Relaxed structures from a DFT study of Si on Hf's site next to interstitial Cu in HfO2 (P21/c)

They can include metastable forms, forms that only their symmetry keeps from distorting, and reference structures, such as a clean host or a free molecule. Many lattices were held, and may come from another functional. Learned potentials proposed many of the starting structures, and made any amorphous part.

A supercell with the defect (1 Cu, 47 Hf, 96 O and 1 Si atoms, charge -1), relaxed in r2SCAN:
145
Lattice="-4.2489 10.3633 -5.2169 4.2489 10.3633 5.2169 11.0918 -5.1816 -5.2374" pbc="T T T"
Hf 7.727 5.414 -8.938
O 6.141 6.525 -7.96
O 6.662 3.836 -7.746
O 6.663 9.03 -7.724
O 8.485 0.868 -7.048
O 3.37 6.017 -7.017
O 8.39 5.983 -6.996
O 8.475 11.227 -7.025
Hf 5.097 4.97 -6.761
Hf 5.082 10.151 -6.751
Hf 7.311 2.374 -6.327
Hf 2.169 7.575 -6.331
Hf 7.304 7.552 -6.317
O 3.93 3.447 -6.052
O 9.016 -1.726 -6.042
O 8.988 3.481 -6.016
O 3.915 8.637 -6.043
O 9.012 8.639 -6.025
O -1.328 8.705 -6.023
O 10.841 -3.92 -5.351
O 5.745 1.257 -5.374
O 10.837 1.252 -5.351
O 0.623 6.361 -5.328
O 5.717 6.45 -5.335
O 0.978 8.912 -5.344
O 5.743 11.625 -5.342
O 10.835 11.606 -5.346
O 10.838 6.411 -5.238
O 6.226 3.932 -5.122
O 6.221 9.109 -5.11
O 8.056 1.72 -4.439
O 2.917 6.943 -4.403
O 8.032 6.907 -4.407
O -2.209 12.129 -4.398
O 3.016 12.061 -4.435
O 8.043 12.091 -4.414
Hf 9.77 -2.368 -4.151
Hf 4.669 2.796 -4.152
Hf -0.446 7.944 -4.151
Hf 4.654 7.979 -4.156
Hf 9.764 2.813 -4.144
Hf 9.759 7.974 -4.134
Hf -0.45 13.209 -4.119
Hf 4.708 13.208 -4.139
Hf 9.771 13.168 -4.149
Cu 0.283 10.571 -3.98
Hf 6.883 0.209 -3.739
Hf 11.976 0.214 -3.71
Hf 1.763 5.376 -3.717
Hf 6.867 5.391 -3.706
Hf 11.972 5.39 -3.687
Hf 6.872 10.582 -3.707
Hf 11.98 10.573 -3.716
Hf 6.884 15.774 -3.689
O -1.575 9.608 -3.486
Si 2.383 10.791 -3.527
O 8.612 -0.86 -3.433
O 3.493 4.298 -3.427
O 8.585 4.31 -3.412
O 8.589 9.499 -3.435
O 3.622 9.647 -3.447
O 3.489 14.676 -3.426
O 8.601 14.68 -3.439
O 5.34 1.316 -2.807
O 0.183 6.389 -2.762
O 10.417 1.336 -2.736
O 5.305 6.518 -2.737
O 10.399 6.519 -2.694
O 5.334 11.722 -2.715
O 10.416 11.689 -2.749
O 5.303 16.89 -2.727
O 5.83 -1.331 -2.595
O 0.676 3.815 -2.512
O 5.793 3.835 -2.507
O 10.893 3.847 -2.486
O 5.809 9.023 -2.479
O 10.906 9.021 -2.53
O 5.808 14.226 -2.502
O 0.735 14.291 -2.502
O 0.415 8.785 -2.356
O -0.152 11.977 -2.438
O 2.606 11.348 -1.907
O 2.473 0.878 -1.831
O 7.62 0.872 -1.827
O 7.608 6.039 -1.809
O 2.523 6.072 -1.838
O 12.731 6.055 -1.811
O 7.619 11.22 -1.807
O 2.52 16.445 -1.816
Hf 4.221 -0.239 -1.572
Hf -0.885 4.954 -1.535
Hf 4.219 4.963 -1.527
Hf 9.33 4.96 -1.519
Hf 4.301 10.135 -1.466
Hf 9.341 10.147 -1.55
Hf -0.895 10.157 -1.479
Hf -0.893 15.322 -1.523
Hf 4.213 15.316 -1.526
Hf 1.332 2.38 -1.084
Hf 6.416 2.356 -1.113
Hf 11.558 2.371 -1.103
Hf 1.314 7.519 -1.083
Hf 6.451 7.541 -1.091
Hf 11.547 7.557 -1.099
Hf 6.457 12.745 -1.093
Hf 1.271 12.758 -1.073
Hf 1.313 17.928 -1.093
O 8.156 3.469 -0.795
O 13.273 3.453 -0.827
O 2.974 3.558 -0.782
O 8.169 8.634 -0.831
O 3.028 8.686 -0.828
O 3.02 13.857 -0.79
O 4.684 1.45 -0.378
O 9.981 6.435 -0.109
O 4.864 6.451 -0.122
O 4.886 11.61 -0.106
O 0.231 3.936 0.111
O 5.376 3.948 0.105
O 10.494 3.935 0.107
O 5.368 9.097 0.117
O 10.482 9.11 0.058
O 5.37 14.241 0.104
O 0.239 14.271 0.107
O 0.226 19.477 0.116
O 0.24 9.103 0.17
O 2.071 6.897 0.824
O 7.198 6.906 0.79
O 12.29 6.919 0.802
O 2.092 12.028 0.757
O 7.2 12.073 0.79
O 2.056 17.264 0.811
Hf 3.779 7.989 1.087
Hf 8.921 7.987 1.061
Hf 3.778 13.161 1.077
Hf 6.011 5.409 1.519
Hf 6.003 10.587 1.531
O 2.61 4.332 1.817
O 2.599 9.479 1.812
O 7.714 9.477 1.783
O 2.579 14.63 1.812
O 4.427 6.53 2.489
O 4.407 11.684 2.486
O 4.909 9.032 2.707
Hf 3.359 10.148 3.694
